Simulation summary

Crystal & Symmetry & Method & Remark & Total magnetic moment per atom [μB/atom] \\
\hline
Ba3TaAs3O & Pnma & DFT (r2SCAN) & - & 0.00 \\
Ni$_{34}$O$_{40}$Zr$_3$ & I4/mmm, no. 139 & r2SCAN+U & - & 0.00 \\
CHf$_4$O & P2/m, no. 10 & DFT (r2SCAN) & - & 0.00 \\
β-potassium chromate & - & DFT (r2SCAN) & - & 0.00 \\
Hf$_4$N$_2$Zn & Cmcm, no. 63 & DFT (r2SCAN) & - & 0.00 \\
Fe$_3$Ga$_2$ & R-3m, no. 166 & DFT (r2SCAN) & - & 1.31 \\
double perovskite barium holmium niobate & - & DFT (r2SCAN) & 4f moments left out & 0.00 \\
geikielite (magnesium titanate) & - & PBE0 & - & 0.00 \\
Na2NbO2(AsO4) & C2/c & r2SCANh & - & 0.00 \\
Ba$_2$HfO$_4$ & I4/mmm, no. 139 & r2SCANh & - & 0.00 \\
GaAlO3 & Pna21 & r2SCAN+rVV10 & - & 0.00 \\
Pt3Ag2 & R-3m & r2SCAN+rVV10 & - & 0.00 \\